Calculated properties

an O vacancy near the interface of ZrO2/SiO2 on Si(001) (1.8 Å into the amorphous ZrO2 from interface 3, the second interface of SiO2 with ZrO2, at a site bonded to 3 Zr) was studied in HSE06 hybrid DFT (remark: one site in one model; shallow levels aren't counted; a lower structure may be missing), where its stable defect charge at EF − EV = 0, with EV that of Si equals 2 e and its most stable charge state for a Fermi level at the Si conduction-band edge equals 1 e.
a Si vacancy near the interface of a HfO₂/SiO₂ stack on Si(110) (4.4 Å into the Si from interface 1, the upper (110) face of Si against SiO2, at a site bonded to 4 Si) was studied in HISS (remark: one site in one model; shallow levels aren't counted; a nearby site is lower; a lower state of another sort isn't counted), where its stable defect charge at EF − EV = 0, with EV that of Si equals 1 e and its most stable charge state for a Fermi level at the Si conduction-band edge equals -2 e.